DFT results

Compound  Symmetry  System  lab value  Method  Remark  Result
AlRbP2O6Cl2  P-3m1  -  -  DFT-r2SCAN  -  cell volume per atom 18.2 Å³/atom
Ac2ZnO4  Cmce  -  -  DFT-r2SCAN  -  crystallographic density D_x 9.24 g cm⁻³; ΔE vs. competing phases 20 meV atom⁻¹; cohesive energy E_c 5.86 eV per atom
NbSiSb  P4/nmm  -  -  DFT-r2SCAN  -  magnetization M 0.00 μB per atom
CN|Ge1Si1Ge1Si1Ge1|F at −3% strain with 8.3×10¹² electrons per cm²  -  -  -  Quantum ESPRESSO (PBE, charged gate)  -  Stark shift ΔE_g -116 meV; V_g -2.83 V; gate-stack CET 1.82 nm
HfO2: the (−111) surface of monoclinic HfO2 with 3 F, 1 O and 2 H added, structure 5a9b9e  -  -  -  DFT-r2SCAN  -  energy relative to the starting structure -4.18 eV
Pt on Ru(0001) at 10000 Pa and 250 °C  -  -  -  RPBE  counted from water less hydrogen  energy of oxygen in the adsorbed state 2.26 eV
SnS, doped with 10^18.6 cm⁻³ Na, grown at 360 °C with anion share 1  -  -  -  VASP (PBEsol with hybrid band edges)  -  log10 of the hole concentration in cm⁻³ 18.80; μ − μ_sat -0.328 eV
Hf8Ni9Sn8  F-43m  -  -  DFT-r2SCAN  -  magnetization M 0.00 μB per atom
Sr2AlNbO6  Fm-3m  -  -  DFT-r2SCAN  -  E_f -3.29 eV per atom
TlIF4  P4/m  -  -  r²SCAN, averaged at 300 K  -  ⟨m_h*⟩ 1.64 m₀
SnHf2N MAX phase  P6_3/mmc  -  -  DFT-r2SCAN  -  E_f -1.11 eV per atom
lucabindiite (KAs4O6Cl)  -  -  -  optB86b-vdW  -  magnetization M 0.00 μB per atom
Tb2ThNi2  C2/m  -  -  BEEF-vdW  -  crystallographic density D_x 9.33 g cm⁻³; density of states at the Fermi energy 1.16 per eV per atom
PdPtBe2  Fm-3m  (110) surface  -  DFT-PBE  -  surface formation energy 1.65 J/m²
Mo4MgB4 (0 0 1) surface  Pmmn  -  -  r²SCAN+rVV10  -  surface formation energy 0.83 J/m²
Li2SO4  Fd-3m  -  Li2SO4 (P21/c): density = 2.22 g/cm³ (given as specific gravity)  DFT-r2SCAN  -  crystallographic density D_x 2.97 g cm⁻³; cohesive energy E_c 4.44 eV per atom
Cs3YAsO3(AsO4)  P3m1  -  -  DFT-HSE06  -  theoretical minimum direct band gap 5.36 eV
AlK3H6  P2_1/c  -  -  DFT-r2SCAN  -  cell volume per atom 15.2 Å³/atom
NpLiO4  P2_1/c  -  -  r²SCAN+rVV10  -  magnetization M 0.00 μB per atom
GaN: GaN with 1 Si added and 2 Ga removed, in charge state −2, structure d65035  -  -  -  Ours   (PBEsol)  -  energy relative to the starting structure -0.49 eV
MgBaH4  Cmcm  -  -  DFT-HSE06  -  theoretical minimum direct band gap 3.60 eV
PtAcSb  F-43m  -  -  DFT-r2SCAN  -  cell volume per atom 29.0 Å³/atom
LiAsTeO6  P312  -  -  r²SCAN+rVV10  -  cell volume per atom 10.9 Å³/atom
Na3CH2Cl3  Cmme  -  -  DFT-r2SCAN  -  crystallographic density D_x 2.02 g cm⁻³; ΔE vs. competing phases 24 meV atom⁻¹; cohesive energy E_c 3.60 eV per atom